Calculated properties

the gas-phase reaction Zn(OMe)2 + H2O → Zn(OH)(OMe) + MeOH
functional: ωB97M(2)//PBE0-D3(BJ)
remark: not checked against measurements; the saddle lies below the separated products; the reactants first form a complex; the barrier from the reactants' complex may be much higher
ΔH‡ (298 K), one step, relative to separated reactants: -21.4 kJ mol⁻¹

gas-phase reaction HfCpCl3 + Si(OH)(OSiH3)3 → HfCp(OH)Cl2 + SiCl(OSiH3)3, second reactant: a molecular model of a lone silanol; surface modeled: silica
functional: ωB97M-V//ωB97X-D3(BJ)
remark: not checked against measurements; the saddle lies below the separated products; another of the model's groups binds in the highest saddle, which may lie too low
singlet TS enthalpy relative to isolated reactants (T = 298 K): 20.3 kJ mol⁻¹

gas-phase reaction HfCp(NMe2)3 + HF → HfF(NMe2)3 + CpH
functional: ωB97M-V//PBE0-D3(BJ)
remark: not checked against measurements; the barrier from the reactants' complex may be much higher
ΔH‡ (298 K), one step, relative to separated reactants: 34.1 kJ mol⁻¹
GTS − ΣG(separated reactants) at 298 K and 1 bar, one step: 79 kJ mol⁻¹
GTS − ΣG(separated reactants) at 500 K and 1 bar, one step: 110 kJ mol⁻¹
GTS − ΣG(separated reactants) at 700 K and 1 bar, one step: 141 kJ mol⁻¹

the gas-phase ligand exchange SiH2Cl2 + Zn(C2H5)2 → SiHCl2CH2CH3 + ZnH(C2H5)
functional: PW6B95-D3(BJ)//ωB97X-D3(BJ)
remark: not checked against measurements
singlet TS enthalpy relative to isolated reactants (T = 298 K): 91.6 kJ mol⁻¹